Relaxed structures from a DFT study of Cl on C's site at the C core of the Frank partial of vacancy type in SiC (P63mc)

They can include metastable forms and reference structures, such as a clean host or a free molecule. Learned potentials proposed many of the starting structures, and made any amorphous part.

The defect in the dipole's cell (C359ClSi360, charge +1), relaxed in r2SCAN:
720
Lattice="15.9459 -19.0004 0.0069 16.0182 19.0004 0.1043 0 0 12.3107" pbc="T T T"
C 15.938 -9.075 0.033
Si 19.475 -8.435 0.049
C 14.206 -6.493 0.048
C 10.762 -3.752 0.028
C 21.253 -8.998 0.052
C 19.486 -6.548 0.07
Si 15.993 -5.935 0.065
Si 21.241 -5.867 0.073
C 16.048 -4.063 0.096
C 21.261 -4.001 0.092
Si 12.606 -3.364 0.075
Si 17.812 -3.44 0.104
C 17.897 -1.567 0.141
C 12.837 -1.544 0.113
Si 11.185 -0.891 0.086
Si 16.163 -0.94 0.144
Si 21.369 -0.912 0.146
C 9 2.897 0.087
C 14.29 3.403 0.147
C 19.491 3.424 0.149
Si 10.766 3.772 0.13
Si 21.247 3.996 0.144
Si 16.033 4.055 0.142
C 10.69 5.609 0.101
Si 7.107 5.744 0.061
C 16.007 5.928 0.116
C 21.273 5.858 0.107
Si 12.463 6.378 0.107
Si 17.769 6.574 0.113
C 7.124 7.648 0.062
C 12.467 8.25 0.09
C 17.766 8.467 0.092
Si 10.658 8.677 0.081
Si 15.99 9.08 0.09
C 10.662 10.557 0.063
C 11.168 0.902 0.187
C 16.132 0.925 0.18
Si 14.398 1.544 0.186
Si 19.543 1.553 0.214
C 21.278 0.918 0.298
C 25.256 0.464 1.347
Si 4.454 -2.284 1.448
C 4.46 -0.335 1.392
Si 0.77 0.327 1.443
Si 6.273 0.353 1.4
C 16.768 -16.75 1.484
C 18.607 -14.197 1.53
C 13.226 -14.035 1.508
Si 15.024 -13.487 1.521
C 15.038 -11.569 1.548
C 9.727 -11.093 1.523
Si 13.283 -10.824 1.541
C 7.946 -8.374 1.51
Si 11.519 -8.154 1.543
C 6.18 -5.636 1.493
Si 7.982 -5.182 1.492
C 8.051 -3.206 1.464
C 2.626 -2.89 1.463
Si 24.234 -1.104 1.538
C 30.88 -0.305 1.549
Si 27.18 0.533 1.484
C 6.305 2.335 1.496
Si 2.645 2.884 1.487
Si 20.393 -13.511 1.554
C 20.397 -11.586 1.576
Si 18.603 -10.995 1.566
C 18.6 -9.097 1.582
C 13.268 -8.933 1.557
C 23.925 -8.754 1.599
Si 16.832 -8.459 1.578
Si 22.119 -8.308 1.596
C 16.851 -6.57 1.602
C 22.122 -6.441 1.609
C 11.531 -6.273 1.559
Si 18.618 -5.939 1.612
Si 13.353 -5.843 1.591
Si 23.868 -5.713 1.6
C 18.658 -4.066 1.638
C 13.42 -3.99 1.632
C 23.849 -3.893 1.597
Si 15.207 -3.424 1.642
Si 20.408 -3.405 1.639
Si 9.926 -3.126 1.582
Si 25.501 -2.979 1.592
C 29.106 -2.935 1.571
Cl 8.992 -0.393 1.596
C 27.358 2.524 1.569
Si 29.178 3.028 1.584
Si 8.008 3.285 1.628
Si 23.873 3.806 1.578
C 8.024 5.194 1.607
C 23.928 5.653 1.592
Si 25.749 6.008 1.607
Si 9.768 6.088 1.637
Si 20.413 6.515 1.643
C 9.794 7.97 1.621
Si 7.979 8.369 1.602
C 15.119 8.418 1.631
C 20.416 8.4 1.625
Si 23.993 8.731 1.614
Si 13.326 8.937 1.628
Si 18.653 9.084 1.627
C 13.317 10.836 1.608
C 18.641 10.984 1.611
Si 11.509 11.293 1.601
Si 22.209 11.436 1.612
Si 16.856 11.637 1.608
C 11.495 13.208 1.589
C 16.841 13.56 1.59
Si 13.214 14.086 1.584
Si 18.638 14.184 1.588
Si 14.964 16.756 1.564
C 15.313 -1.559 1.687
C 20.504 -1.544 1.679
C 10.424 -1.358 1.684
Si 13.594 -0.93 1.706
Si 18.748 -0.937 1.686
C 13.552 0.911 1.739
C 18.7 0.928 1.742
Si 16.964 1.561 1.719
C 11.662 3.3 1.688
C 16.894 3.437 1.684
C 22.089 3.365 1.687
Si 13.405 3.979 1.682
Si 18.641 4.058 1.683
C 13.363 5.829 1.652
C 18.638 5.935 1.655
Si 15.122 6.533 1.652
Si 11.803 1.487 1.785
Si 22.168 1.519 1.876
Si 24.476 1.278 2.832
C 14.029 -16.691 3.015
Si 15.859 -16.096 3.028
Si 8.846 -7.842 3.049
C 8.839 -5.935 3.037
Si 5.312 -4.924 3.028
C 5.339 -2.973 3.003
Si 7.159 -2.416 3.002
C 1.687 -0.322 2.979
C 7.016 -0.32 2.953
C 28.052 -0.27 3.046
Si 3.516 0.313 2.969
C 3.561 2.244 3.025
C 15.905 -14.171 3.057
Si 17.702 -13.553 3.072
Si 12.376 -13.296 3.051
C 17.713 -11.635 3.098
C 12.38 -11.382 3.075
Si 15.939 -10.97 3.092
Si 21.261 -10.887 3.123
Si 10.634 -10.567 3.066
C 15.938 -9.075 3.111
C 21.254 -9 3.13
C 10.6 -8.674 3.076
Si 14.182 -8.371 3.103
Si 19.476 -8.437 3.127
Si 24.798 -8.046 3.139
C 14.205 -6.493 3.128
C 19.487 -6.549 3.147
C 24.801 -6.175 3.137
Si 15.993 -5.934 3.144
Si 10.678 -5.599 3.11
Si 26.521 -5.273 3.134
Si 22.998 -3.317 3.134
C 26.495 -3.343 3.128
Si 28.154 -2.336 3.104
C 23.163 -1.421 3.109
Si 29.947 0.356 3.084
Si 5.366 2.934 3.059
C 24.693 3.097 3.096
Si 26.538 3.328 3.117
C 5.367 4.882 3.091
C 26.595 5.251 3.141
Si 7.108 5.736 3.139
Si 23.071 6.337 3.142
C 7.125 7.642 3.137
C 10.661 10.554 3.141
C 21.305 10.862 3.148
C 15.972 10.98 3.148
Si 14.172 11.55 3.143
Si 19.538 11.596 3.148
C 14.144 13.491 3.125
C 19.53 13.519 3.131
Si 15.923 14.188 3.125
C 15.894 16.117 3.107
Si 17.713 16.753 3.103
Si 21.242 -5.868 3.15
C 16.046 -4.063 3.177
C 21.262 -4.002 3.169
C 10.742 -3.741 3.163
Si 12.582 -3.356 3.184
Si 17.811 -3.44 3.183
C 17.892 -1.566 3.221
Si 16.157 -0.938 3.23
Si 21.37 -0.912 3.224
C 8.908 2.777 3.183
C 14.288 3.399 3.222
C 19.492 3.425 3.226
Si 10.695 3.707 3.213
Si 21.247 3.996 3.221
Si 16.03 4.054 3.218
C 10.667 5.575 3.18
C 16.005 5.926 3.193
C 21.273 5.858 3.184
Si 12.446 6.36 3.186
Si 17.767 6.573 3.189
C 12.462 8.24 3.168
C 23.074 8.213 3.151
C 17.765 8.466 3.169
Si 10.656 8.673 3.159
Si 21.32 8.967 3.159
Si 15.988 9.077 3.167
C 12.754 -1.529 3.267
C 10.873 0.88 3.31
C 16.123 0.927 3.255
Si 14.385 1.541 3.264
Si 19.545 1.554 3.29
Si 11.067 -0.887 3.359
C 21.279 0.918 3.375
Si 8.923 0.884 3.537
C 25.257 0.463 4.424
C 7.992 -3.304 4.526
C 2.606 -2.903 4.543
Si 4.42 -2.297 4.539
C 4.373 -0.352 4.523
Si 0.759 0.326 4.528
Si 6.158 0.278 4.451
C 16.763 -16.751 4.565
C 18.605 -14.195 4.61
C 13.226 -14.036 4.586
Si 15.023 -13.487 4.599
Si 20.39 -13.508 4.636
C 15.038 -11.57 4.625
C 9.727 -11.094 4.601
Si 18.603 -10.994 4.644
Si 13.283 -10.825 4.619
C 13.268 -8.934 4.636
C 7.944 -8.378 4.586
Si 11.518 -8.156 4.624
C 11.532 -6.277 4.645
C 6.162 -5.663 4.569
Si 7.965 -5.217 4.56
C 29.104 -2.936 4.649
Si 24.236 -1.104 4.615
C 30.874 -0.307 4.629
Si 27.18 0.533 4.562
C 6.279 2.302 4.608
C 27.358 2.523 4.646
Si 2.638 2.884 4.572
Si 14.961 16.754 4.643
C 20.396 -11.584 4.655
C 18.6 -9.097 4.66
C 23.925 -8.756 4.677
Si 16.833 -8.459 4.656
Si 22.12 -8.309 4.673
C 16.853 -6.57 4.679
C 22.122 -6.441 4.686
Si 18.619 -5.939 4.689
Si 13.353 -5.844 4.672
Si 23.869 -5.714 4.677
C 18.659 -4.066 4.715
C 13.419 -3.995 4.716
C 23.85 -3.893 4.674
Si 15.204 -3.425 4.723
Si 20.409 -3.405 4.716
Si 9.821 -3.041 4.695
Si 25.502 -2.979 4.669
Si 29.178 3.028 4.662
Si 7.992 3.284 4.713
Si 23.874 3.805 4.656
C 8.018 5.196 4.69
C 23.928 5.653 4.669
C 13.36 5.827 4.728
C 18.638 5.935 4.731
Si 25.749 6.007 4.684
Si 9.766 6.083 4.714
Si 15.119 6.531 4.727
Si 20.413 6.515 4.72
C 9.794 7.967 4.698
Si 7.979 8.367 4.678
C 15.118 8.417 4.709
C 20.416 8.399 4.701
Si 23.992 8.73 4.691
Si 13.325 8.935 4.703
Si 18.653 9.082 4.704
C 13.316 10.834 4.684
C 18.64 10.981 4.688
Si 11.508 11.293 4.678
Si 22.2 11.424 4.689
Si 16.854 11.633 4.684
C 11.494 13.208 4.667
C 16.835 13.554 4.667
Si 13.213 14.085 4.661
Si 18.629 14.175 4.666
C 15.306 -1.558 4.77
C 20.505 -1.544 4.756
Si 13.587 -0.925 4.799
Si 18.749 -0.937 4.763
C 13.526 0.917 4.792
C 18.7 0.929 4.817
Si 11.759 1.477 4.827
Si 16.963 1.562 4.791
C 11.655 3.294 4.751
C 16.895 3.438 4.758
C 22.09 3.365 4.764
Si 13.395 3.975 4.751
Si 18.641 4.059 4.759
C 9.948 -1.215 4.87
Si 22.17 1.519 4.952
C 8.732 -0.128 5.178
C 7.245 -0.557 5.741
Si 24.477 1.278 5.909
Si 7.159 -2.508 6.021
C 14.028 -16.691 6.094
Si 15.856 -16.095 6.108
C 15.903 -14.171 6.135
Si 12.375 -13.297 6.129
Si 10.634 -10.57 6.144
Si 8.846 -7.847 6.126
C 8.835 -5.945 6.11
Si 5.304 -4.945 6.103
C 5.328 -3.003 6.075
C 1.67 -0.323 6.072
C 28.05 -0.27 6.125
Si 3.491 0.31 6.06
C 3.549 2.245 6.111
Si 5.36 2.932 6.139
Si 17.7 -13.552 6.151
C 17.713 -11.635 6.176
C 12.379 -11.383 6.153
Si 15.939 -10.97 6.169
Si 21.26 -10.884 6.201
C 15.938 -9.076 6.188
C 21.254 -8.998 6.208
C 10.599 -8.678 6.154
Si 14.183 -8.372 6.181
Si 19.476 -8.436 6.204
Si 24.798 -8.046 6.217
C 14.208 -6.495 6.205
C 19.488 -6.549 6.224
C 24.801 -6.175 6.215
Si 15.994 -5.936 6.221
Si 21.242 -5.868 6.227
Si 10.669 -5.584 6.18
Si 26.521 -5.273 6.212
C 21.263 -4.002 6.245
C 10.721 -3.72 6.225
Si 23 -3.318 6.211
C 26.494 -3.343 6.207
Si 28.154 -2.336 6.183
C 23.166 -1.421 6.185
Si 29.944 0.356 6.165
C 24.692 3.097 6.174
Si 26.537 3.327 6.195
C 5.363 4.883 6.171
C 26.595 5.25 6.219
Si 7.105 5.742 6.217
Si 23.072 6.336 6.22
C 7.123 7.647 6.215
C 12.465 8.245 6.246
C 23.074 8.212 6.229
C 17.766 8.466 6.246
Si 10.657 8.675 6.235
Si 21.319 8.963 6.238
Si 15.989 9.077 6.244
C 10.661 10.555 6.218
C 21.302 10.854 6.229
C 15.971 10.98 6.226
Si 14.171 11.549 6.22
Si 19.534 11.59 6.226
C 14.142 13.49 6.203
C 19.522 13.509 6.209
Si 15.921 14.186 6.203
C 15.889 16.115 6.187
Si 17.705 16.751 6.186
C 16.049 -4.065 6.253
Si 17.812 -3.44 6.259
Si 12.564 -3.348 6.253
C 17.894 -1.566 6.297
C 12.703 -1.52 6.324
Si 16.158 -0.937 6.303
Si 21.373 -0.912 6.299
C 16.121 0.929 6.321
Si 14.379 1.547 6.322
C 8.971 2.842 6.265
C 14.287 3.405 6.292
C 19.493 3.425 6.302
Si 10.72 3.732 6.286
Si 21.248 3.996 6.298
Si 16.03 4.056 6.291
C 10.681 5.59 6.258
C 16.006 5.928 6.269
C 21.273 5.858 6.261
Si 12.452 6.368 6.262
Si 17.768 6.574 6.266
Si 10.988 -0.887 6.376
C 11.034 0.902 6.419
Si 19.548 1.555 6.364
C 21.282 0.918 6.451
Si 9.216 1.003 6.554
Si 6.331 0.236 7.411
C 4.47 -0.35 7.541
C 25.255 0.464 7.502
C 16.761 -16.749 7.646
C 6.164 -5.668 7.646
Si 7.97 -5.224 7.633
C 7.999 -3.316 7.587
C 2.617 -2.898 7.62
Si 4.442 -2.301 7.603
Si 0.757 0.327 7.611
Si 27.178 0.533 7.64
Si 2.637 2.887 7.649
C 18.603 -14.193 7.689
C 13.225 -14.036 7.664
Si 15.022 -13.487 7.677
Si 20.389 -13.506 7.713
C 15.038 -11.569 7.703
C 20.395 -11.582 7.733
C 9.726 -11.097 7.679
Si 18.602 -10.993 7.721
Si 13.282 -10.825 7.696
C 18.6 -9.096 7.737
C 13.267 -8.934 7.712
Si 16.833 -8.46 7.733
C 7.944 -8.38 7.665
Si 11.517 -8.153 7.698
C 11.53 -6.271 7.714
Si 13.352 -5.842 7.743
Si 25.502 -2.979 7.748
C 29.104 -2.936 7.728
Si 24.235 -1.104 7.693
C 30.872 -0.306 7.711
C 6.329 2.294 7.652
C 27.357 2.523 7.725
Si 29.176 3.028 7.741
Si 23.873 3.805 7.734
C 23.928 5.652 7.747
C 11.494 13.209 7.745
C 16.837 13.557 7.745
Si 13.213 14.085 7.739
Si 18.632 14.176 7.744
Si 14.961 16.754 7.723
C 23.924 -8.752 7.754
Si 22.119 -8.307 7.751
C 16.855 -6.572 7.755
C 22.122 -6.44 7.764
Si 18.62 -5.94 7.765
Si 23.869 -5.713 7.755
C 18.663 -4.067 7.789
C 13.417 -3.991 7.782
C 23.85 -3.892 7.752
Si 15.203 -3.425 7.793
Si 20.411 -3.405 7.792
Si 9.823 -3.025 7.763
C 15.3 -1.558 7.834
C 20.51 -1.544 7.83
Si 18.757 -0.936 7.834
Si 8.02 3.306 7.773
C 11.679 3.314 7.832
C 16.897 3.44 7.832
C 22.088 3.365 7.842
Si 13.412 3.989 7.828
Si 18.643 4.06 7.835
C 8.02 5.213 7.767
C 13.369 5.837 7.805
C 18.639 5.936 7.808
Si 25.749 6.006 7.762
Si 9.771 6.092 7.788
Si 15.125 6.536 7.805
Si 20.413 6.515 7.798
C 9.794 7.973 7.776
Si 7.979 8.371 7.755
C 15.121 8.421 7.787
C 20.416 8.398 7.781
Si 23.992 8.728 7.77
Si 13.328 8.938 7.781
Si 18.653 9.081 7.782
C 13.317 10.837 7.762
C 18.64 10.98 7.768
Si 11.509 11.294 7.755
Si 22.2 11.421 7.766
Si 16.855 11.634 7.762
C 9.958 -1.193 7.941
Si 13.576 -0.922 7.851
C 13.581 0.921 7.877
C 18.705 0.929 7.888
Si 11.845 1.502 7.913
Si 16.971 1.564 7.858
Si 22.168 1.519 8.031
C 8.767 -0.089 8.179
C 7.283 -0.554 8.774
Si 24.475 1.279 8.988
C 5.346 -2.993 9.149
Si 7.181 -2.503 9.078
C 1.705 -0.319 9.135
Si 3.551 0.314 9.107
C 14.027 -16.69 9.172
Si 15.856 -16.094 9.185
C 15.902 -14.169 9.213
Si 17.7 -13.55 9.228
Si 12.375 -13.296 9.206
C 12.379 -11.383 9.231
Si 15.939 -10.97 9.247
Si 10.633 -10.57 9.22
C 10.599 -8.679 9.229
Si 8.848 -7.846 9.204
C 8.84 -5.943 9.187
Si 10.673 -5.581 9.25
Si 5.312 -4.939 9.178
C 28.049 -0.27 9.204
Si 29.944 0.357 9.243
C 3.57 2.245 9.176
Si 5.383 2.922 9.193
C 5.37 4.88 9.24
C 17.712 -11.634 9.254
Si 21.259 -10.881 9.278
C 15.938 -9.076 9.265
C 21.253 -8.996 9.285
Si 14.183 -8.373 9.256
Si 19.475 -8.434 9.282
Si 24.797 -8.044 9.295
C 14.21 -6.497 9.276
C 19.487 -6.548 9.302
C 24.801 -6.174 9.293
Si 15.996 -5.937 9.295
Si 21.242 -5.867 9.306
Si 26.521 -5.272 9.29
C 16.054 -4.067 9.322
C 21.262 -4.001 9.324
C 10.729 -3.714 9.292
Si 17.817 -3.441 9.332
Si 12.573 -3.348 9.321
Si 22.999 -3.317 9.29
C 26.494 -3.343 9.285
Si 28.154 -2.335 9.261
C 23.164 -1.421 9.264
C 8.989 2.861 9.333
C 24.692 3.097 9.252
Si 26.537 3.328 9.273
C 26.595 5.25 9.297
C 10.686 5.601 9.334
Si 7.104 5.752 9.289
C 16.011 5.931 9.347
C 21.272 5.858 9.34
Si 23.071 6.336 9.298
Si 12.459 6.375 9.339
Si 17.771 6.576 9.344
C 7.122 7.654 9.293
C 12.466 8.25 9.324
C 23.075 8.213 9.308
C 17.768 8.468 9.326
Si 10.658 8.678 9.312
Si 21.32 8.964 9.317
Si 15.991 9.08 9.322
C 10.662 10.558 9.296
C 21.304 10.856 9.308
C 15.973 10.983 9.305
Si 14.173 11.551 9.298
Si 19.537 11.593 9.304
C 14.145 13.493 9.282
C 19.528 13.514 9.286
Si 15.925 14.189 9.281
C 15.898 16.119 9.264
Si 17.719 16.756 9.26
C 17.907 -1.568 9.365
C 12.724 -1.519 9.391
Si 11.017 -0.88 9.426
Si 16.177 -0.938 9.363
Si 21.371 -0.912 9.378
C 16.153 0.928 9.396
Si 14.428 1.553 9.393
Si 19.543 1.554 9.443
C 14.302 3.41 9.369
C 19.49 3.425 9.381
Si 10.739 3.749 9.358
Si 21.246 3.996 9.376
Si 16.04 4.06 9.369
C 11.069 0.913 9.478
C 21.278 0.918 9.53
Si 9.247 1.026 9.549
Si 6.342 0.261 10.481
C 4.49 -0.342 10.615
C 25.255 0.464 10.58
C 16.768 -16.748 10.718
C 13.225 -14.035 10.742
C 7.946 -8.374 10.745
C 6.17 -5.658 10.724
Si 7.977 -5.215 10.71
C 8.016 -3.304 10.663
C 2.629 -2.892 10.697
Si 4.459 -2.292 10.677
Si 0.774 0.328 10.678
Si 27.178 0.533 10.718
C 6.339 2.306 10.723
Si 2.645 2.886 10.719
C 18.606 -14.194 10.763
Si 15.022 -13.486 10.755
Si 20.392 -13.508 10.784
C 15.038 -11.569 10.781
C 20.396 -11.584 10.808
C 9.727 -11.094 10.757
Si 18.603 -10.993 10.798
Si 13.283 -10.825 10.773
C 18.599 -9.096 10.815
C 13.269 -8.934 10.789
C 23.924 -8.752 10.833
Si 16.832 -8.459 10.811
Si 22.119 -8.306 10.829
Si 11.519 -8.158 10.771
C 16.852 -6.57 10.834
C 22.121 -6.439 10.842
C 11.536 -6.281 10.781
Si 18.618 -5.939 10.844
Si 13.357 -5.848 10.814
Si 23.868 -5.713 10.833
C 13.432 -4 10.845
C 23.849 -3.892 10.83
Si 9.842 -3.028 10.829
Si 25.501 -2.979 10.826
C 29.107 -2.934 10.805
Si 24.234 -1.104 10.771
C 30.882 -0.304 10.784
C 27.357 2.524 10.803
Si 29.177 3.029 10.818
Si 8.016 3.328 10.825
Si 23.873 3.805 10.812
C 8.021 5.221 10.84
C 23.928 5.653 10.825
Si 25.749 6.007 10.84
Si 7.978 8.372 10.835
Si 23.993 8.732 10.849
C 13.318 10.839 10.84
C 18.642 10.984 10.847
Si 11.509 11.295 10.834
Si 22.203 11.428 10.844
Si 16.857 11.637 10.841
C 11.495 13.209 10.823
C 16.842 13.56 10.824
Si 13.215 14.087 10.817
Si 18.639 14.182 10.821
Si 14.965 16.757 10.799
C 18.659 -4.066 10.869
Si 15.217 -3.428 10.863
Si 20.409 -3.405 10.871
C 15.345 -1.565 10.894
C 20.506 -1.544 10.911
Si 13.641 -0.925 10.892
Si 18.751 -0.938 10.916
C 13.63 0.918 10.936
Si 11.92 1.522 10.946
Si 16.967 1.562 10.947
C 11.695 3.325 10.907
C 16.894 3.438 10.916
C 22.088 3.365 10.92
Si 13.428 3.997 10.906
Si 18.642 4.059 10.916
C 13.375 5.842 10.883
C 18.639 5.935 10.888
Si 9.774 6.099 10.863
Si 15.129 6.539 10.883
Si 20.413 6.516 10.877
C 9.794 7.977 10.853
C 15.123 8.423 10.865
C 20.416 8.4 10.86
Si 13.329 8.941 10.859
Si 18.654 9.084 10.862
C 10.002 -1.189 11.002
C 18.702 0.927 10.974
Si 22.166 1.519 11.109
C 8.8 -0.083 11.178
C 7.324 -0.522 11.826
Si 24.475 1.279 12.066
C 14.03 -16.69 12.248
C 5.363 -2.972 12.229
Si 7.202 -2.471 12.152
C 1.707 -0.318 12.208
Si 3.549 0.318 12.181
C 3.57 2.247 12.249
Si 15.86 -16.095 12.26
C 15.905 -14.17 12.29
Si 17.702 -13.552 12.304
Si 12.375 -13.295 12.284
C 17.713 -11.635 12.331
C 12.38 -11.382 12.308
Si 15.939 -10.97 12.325
Si 10.634 -10.567 12.298
C 10.6 -8.672 12.308
Si 14.182 -8.371 12.335
Si 8.847 -7.838 12.285
C 8.841 -5.926 12.272
Si 10.686 -5.603 12.314
Si 5.32 -4.924 12.255
Si 28.155 -2.335 12.338
C 23.163 -1.421 12.342
C 28.052 -0.269 12.279
Si 29.949 0.357 12.317
Si 9.44 1.164 12.324
Si 5.375 2.932 12.265
C 24.692 3.097 12.33
C 5.369 4.882 12.314
C 15.9 16.12 12.34
Si 17.722 16.758 12.335
Si 21.26 -10.885 12.355
Si 24.798 -8.045 12.373
C 24.801 -6.174 12.371
Si 26.521 -5.272 12.368
Si 22.998 -3.317 12.368
C 26.495 -3.342 12.362
Si 26.537 3.328 12.35
C 26.595 5.251 12.375
Si 23.071 6.337 12.376
C 23.075 8.214 12.385
Si 21.321 8.968 12.396
C 21.307 10.864 12.387
C 15.973 10.983 12.383
Si 14.173 11.551 12.377
Si 19.54 11.598 12.382
C 14.146 13.493 12.359
C 19.536 13.522 12.365
Si 15.926 14.191 12.358
